r2SCAN predicts that Cs3RbTeSSe4 [Cm] has a formation energy of -0.98 eV atom⁻¹.
HSE06 gives the (0001) facet of Ag3ZnIn3 [P6_3/mmc] (4.5-Å-thick slab) a WF of 3.83 eV.
HSE06 predicts that the (100) facet of SrCaMgAsSb [Cmc2_1] (6.7-Å-thick slab) has an electron affinity of 3.22 eV.
r2SCAN predicts that PtAg5 [P4/mmm] has a length of lattice vector a of 2.856 angstrom and a cell parameter along the c axis of 12.38 angstrom.
LDA predicts that the (001) facet of CoNi2Al2 [I4/mmm] (21.5-Å-thick slab) (remark: doubtful: it includes the strain energy of another functional's geometry) has a surface energy per unit area of 2.72 J/m^2.
EAM (force field) predicts that PtPd3Ni4 [I4/mmm] (remark: without LO-TO splitting) has a highest phonon wavenumber at q = 0 (without LO–TO splitting) of 256 cm⁻¹.
HSE06 predicts that Lu_Y in YRhPtSi2 [Cmme] (1/6 substitution) has a density of electronic states g(E) within roughly 0.4 eV on either side of the Fermi level of 0.257 states/eV per atom.
PET-OMat-S (machine-learned potential) predicts that YbPdPb [P-62m] has a volume per atom of 22.4 Å³/atom.
HSE06 gives a sheet of Zr3TiS8 an electron affinity of 5.36 eV.
PBEsol predicts that Ta_Ti in Zr2TiGa2 [C2/m] (1/7 substitution) has a substitution energy E_sub of 0.49 eV.
LDA gives the (110) facet of MoReS2Te2 [Imm2] (15.0-Å-thick slab) a WF of 4.84 eV.
PBEsol gives neutral Sn_Bi in Au2Ag2SnBi [I4mm] (relative to the pure elements, supercell of 30 atoms) an energy of formation of -0.30 eV.
MS-PBEl predicts that a slab cut parallel to the (010) plane of Pt5In (t_film ≈ 8 Å, surface ∥ parent {110}_cubic) has a calculated band-gap energy of 0.00 eV.
PBEsol gives neutral Hf_Pd (12-fold site) in Hf3Pd4 [R-3] (28 atoms per supercell) a density of electronic states g(E) within roughly 0.4 eV on either side of the Fermi level of 0.758 states/eV per atom.
r2SCAN+D3(BJ) predicts that Cu substituting for Zn (site 1 of 3) in Mg2Zn5O7 [Imm2] (1 in 10) has a substitution energy E_sub of 2.59 eV.
r2SCAN gives a neutral Ag vacancy (next to 9 Ag and 3 Cu) in Ag8Cu [P-31m] (27-atom cell, Cu-rich) (remark: doubtful) an energy of formation of 0.83 eV.